Within r2SCAN+rVV10, one H2O molecule on free-standing monolayer h-BN with a divacancy (dissociated and chemisorbed) (remark: bonds of the sheet break open; one such state, which may not be the lowest) is found to have a centre-of-mass distance to the sheet's mid-plane of 0.00 Å, a lateral offset d_∥ of the centre of mass relative to the defect centre of 0.62 Å, a Bader charge of the molecule's atoms together of -0.65 e, a minimum molecule–sheet distance d(O_mol–B_sheet) of 1.39 Å, a minimum molecule–sheet distance d(H_mol–N_sheet) of 1.01 Å and a longest O-H distance between the molecule's formerly bonded atoms of 2.034 Å.
H₂S/porous graphene (one molecule, free-standing sheet, one C6 ring removed, 6 rim atoms with one H each) (noncovalently adsorbed) was studied in r2SCAN+rVV10, where its centre-of-mass distance to the sheet's mid-plane equals 2.50 Å, its lateral offset d_∥ of the centre of mass relative to the defect centre equals 0.23 Å, its angle between the line from the molecule's S to the mean of its H and the normal that points away from the sheet equals 92 degrees, its net charge of the molecule from Bader analysis equals 0.03 e, its shortest distance from the molecule's H to the sheet's H equals 2.64 Å and its minimum molecule–sheet distance d(H_mol–C_sheet) equals 2.93 Å.